Simulation summary

According to r²SCAN, an O atom (bonded to 3 In at 2.04 to 2.13 Å) in amorphous InGaZnO4 with a low mass density of 4.75 g cm⁻³ (no defects, quench #1) (remark: such values missed their lab check; a learned potential made the glass) has a ¹⁷O quadrupolar coupling constant C_Q of 5.56 MHz and an EFG tensor asymmetry of 0.84.